Computed values

At the rev-vdW-DF2 level, Si₅C₇ (space group Amm2) (pressure: 2 GPa) shows a volume of 12.4 A^3/atom.

According to DFT (PBEsol), AuAlS2 (space group R3m) has a volume of 21.5 A^3/atom.

At the CHGNet 0.3.0 (machine-learned potential) level, VGe₃ (space group Pm3̄n) shows a volume of 16.5 A^3/atom.

At the DFT (PBEsol) level, K₄ZnAsP (space group R3m) shows a volume of 34.5 A^3/atom.